First-principles data

| formula | functional | Hirshfeld atomic charge of titanium in product 1 [e] | new Cl–H bond length in the second product [Å] | BO_Mayer(Cl–H) of the new bond in product 2 | Hirshfeld charge of the chlorine atom in the second product [e] |
|---|---|---|---|---|---|
| the gas-phase abstraction Ti(CH3)Cl3 + Cl → Ti(CH2)Cl3 + HCl | ωB97X-D3(BJ) | 0.43 | 1.28 | 0.99 | -0.13 |